| Formula | Symmetry | System | Functional | Remark | Result |
|---|---|---|---|---|---|
| Rb₃Cl₂Br | P3̄m1 | - | r2SCAN | - | hole mass (harmonic mean over directions) 1.591 m_e |
| In₆Se₅S | - | 2D sheet, +2% equibiaxial in-plane strain | MS2 | doubtful | hole mass (harmonic mean over directions) 2.819 m_e |
| PbSnF2I2 | P4mm | - | r2SCAN | - | hole mass (harmonic mean over directions) 1.240 m_e |
| Cd₅SeTe₄ | R3m | biaxially strained by -1.2% in the (0001) plane | PBEsol | - | hole mass (harmonic mean over directions) 0.117 m_e; energy relative to the unstrained cell 2.492 meV/atom; mean in-plane stress, positive in tension -0.904 GPa |
| strontium hafnium titanium oxide (Sr₂HfTiO₆) | I4/m | - | LDA+U | doubtful | hole mass (harmonic mean over directions) 1.769 m_e |
| chalcopyrite magnesium silicon diphosphide | I4̄2d | - | mBJ | - | hole mass (harmonic mean over directions) 0.432 m_e |
| barium strontium hafnium oxide (BaSrHf₂O₆) | Pmm2 | - | r2SCAN | doubtful | hole mass (harmonic mean over directions) 1.302 m_e |
| β-trisilicon tetranitride | P6₃/m | +1.2% [11̄00] uniaxial strain | GFN1-xTB (tight binding) | - | hole mass (harmonic mean over directions) 1.720 m_e; energy relative to the unstrained cell 1.181 meV/atom; uniaxial stress, positive in tension 2.811 GPa |